Calculated properties

CrGeO4 (Cmmm) / DFT-PBE / maximum spin magnetic moment on a single atom 1.739 μB
Mn1 O7 Sb2 Zn1 (C2) / HSEsol / maximum spin magnetic moment on a single atom 4.570 μB